DFT results

| formula | space group | method | computed energy band gap [eV] |
|---|---|---|---|
| RbKFe2Br8 | P-1 | r2SCAN+U+rVV10 | 2.3 |
| BaSrMg | Pnma | r2SCAN meta-GGA | 0.0 |